Simulation summary

indium gallium oxide (amorphous, 1 In per 2 Ga), O atom (neighbours Ga at 1.84 Å (which has 5 O), Ga at 1.88 Å (5 O), In at 2.04 Å (5 O)), undefected host, quenched structure no. 1, broadening width 1 eV, energies corrected to reproduce the experimental peak in ZnO; LAK with a full core hole on r2SCAN geometries (remark: not checked against measurements; a learned potential made the glass); σ_peak (O K-edge absorption, 1st of 3 peaks) 0.59 Mb; O K-edge XAS intensity at the top of peak 2 of 3 (as a cross section) 1.13 Mb; O K-edge XAS peak height (absolute cross section, 3rd of 3 peaks) 0.33 Mb
amorphous Ga-Zn oxide (Ga:Zn = 1:1), O atom (neighbours Ga at 1.81 Å (which has 4 O), Ga at 1.82 Å (4 O), Zn at 2.03 Å (5 O)), defect-free, quenched sample 5, 1 eV broadening, energy scale calibrated to ZnO's measured peak; r2SCAN with a full core hole (remark: not checked against measurements; a learned potential made the glass); X-ray absorption cross section at the single peak of the oxygen K edge 1.10 Mb
gallium zinc oxide (amorphous, 5 Ga per 1 Zn), O atom (of a hydroxyl; neighbours Ga at 1.91 Å (which has 5 O), Ga at 1.91 Å (6 O); H at 0.971 Å; 0.97 Å from the defect) at interstitial H (charge +1; as a hydroxyl; nearest metals Ga at 2.3 Å, Ga at 2.4 Å, Ga at 2.7 Å, Ga at 2.9 Å and Ga at 3.1 Å), spectral broadening 1 eV, measured ZnO peak used as the energy calibration standard; r2SCAN with half a core hole (remark: not checked against measurements; a learned potential made the glass); σ_peak (O K-edge absorption, 1st of 2 peaks) 1.24 Mb; O K-edge XAS intensity at the top of peak 2 of 2 (as a cross section) 1.34 Mb
InGaZnO4 in a low-density amorphous state at 5.53 g/cm³, O atom (of a hydroxyl; neighbours Ga at 1.91 Å (which has 4 O), In at 2.08 Å (5 O); H at 0.989 Å; 0.99 Å from the defect) at interstitial H (charge +1; as a hydroxyl; nearest metals Ga at 2.4 Å, Ga at 2.5 Å, In at 2.7 Å, Ga at 2.8 Å and In at 3.5 Å), spectral broadening 1 eV, measured ZnO peak used as the energy calibration standard; r2SCAN with half a core hole (remark: not checked against measurements; a learned potential made the glass); σ_peak (O K-edge absorption, 1st of 3 peaks) 0.75 Mb; O K-edge XAS intensity at the top of peak 2 of 3 (as a cross section) 1.52 Mb; O K-edge XAS peak height (absolute cross section, 3rd of 3 peaks) 0.51 Mb
indium zinc oxide (amorphous, 2 In per 1 Zn), O atom (neighbours In at 2.12 Å (which has 5 O), In at 2.15 Å (6 O), In at 2.39 Å (6 O), In at 2.40 Å (6 O)), undefected host, quenched structure no. 2, broadening width 1 eV, energies corrected to reproduce the experimental peak in ZnO; LAK with a full core hole on r2SCAN geometries (remark: not checked against measurements; a learned potential made the glass); σ_peak (O K-edge absorption, 1st of 3 peaks) 1.49 Mb; O K-edge XAS intensity at the top of peak 2 of 3 (as a cross section) 0.63 Mb; O K-edge XAS peak height (absolute cross section, 3rd of 3 peaks) 0.61 Mb
non-crystalline In–Ga–Zn oxide with [In]:[Ga]:[Zn] = 2:1:2, O atom (neighbours Ga at 1.83 Å (which has 4 O), Zn at 1.97 Å (3 O), In at 2.13 Å (4 O); 2.75 Å from the defect) at an O vacancy (charge 0; the missing O was bonded to 2 In and 1 Zn; nearest metals In at 1.7 Å, In at 1.9 Å, Zn at 2.0 Å, Zn at 2.9 Å and Ga at 3.6 Å), spectral broadening 1 eV, measured ZnO peak used as the energy calibration standard; r2SCAN with half a core hole (remark: not checked against measurements; a learned potential made the glass); σ_peak (O K-edge absorption, 1st of 2 peaks) 1.48 Mb; O K-edge XAS intensity at the top of peak 2 of 2 (as a cross section) 0.41 Mb
indium zinc oxide (amorphous, 1 In per 5 Zn), O atom (neighbours Zn at 1.97 Å (which has 4 O), Zn at 1.98 Å (4 O), Zn at 2.00 Å (3 O), In at 2.14 Å (5 O); 3.66 Å from the defect) at an O vacancy (charge 0; the missing O was bonded to 1 In and 3 Zn; nearest metals Zn at 1.6 Å, Zn at 1.7 Å, In at 2.2 Å, Zn at 2.6 Å and Zn at 3.1 Å), spectral broadening 1 eV, measured ZnO peak used as the energy calibration standard; r2SCAN with a full core hole (remark: not checked against measurements; a learned potential made the glass); σ_peak (O K-edge absorption, 1st of 4 peaks) 0.80 Mb; O K-edge XAS intensity at the top of peak 2 of 4 (as a cross section) 0.89 Mb; O K-edge XAS peak height (absolute cross section, 3rd of 4 peaks) 0.54 Mb; O K-edge absorption cross section at the 4th of 4 peaks 0.58 Mb
amorphous Ga-Zn oxide (Ga:Zn = 2:1), mean spectrum of 8 random O atoms, defect-free, quenched sample 6, 1 eV broadening, energy scale calibrated to ZnO's measured peak; LAK with a full core hole on r2SCAN geometries (remark: not checked against measurements; a learned potential made the glass); X-ray absorption cross section at the single peak of the oxygen K edge 1.06 Mb